Simulation summary

| Crystal | Symmetry | Method | dip position in the reflection spectrum [nm] | dip reflectivity R_dip [%] |
|---|---|---|---|---|
| SrY2Se3 | Immm | r2SCAN+rVV10 | 490 | 6 |
| CaPtIn6 | P4/mmm | r2SCAN meta-GGA | 740 | 57 |
| Ca5Ga6 | Cmmm, No. 65 | r2SCAN meta-GGA | 440 | 42 |
| Sr2GaAl3 | Pmm2, No. 25 | r2SCAN meta-GGA | 540 | 29 |
| Pt2CuSn | I4/mmm | r2SCAN meta-GGA | 550 | 46 |
| La2AlSn | Amm2 | r2SCAN meta-GGA | 660 | 45 |
| SrAg3O4 | Pm-3n | r2SCAN meta-GGA | 710 | 4 |
| Ba2Te3 | I41/amd, No. 141 | r2SCAN+rVV10 | 580 | 8 |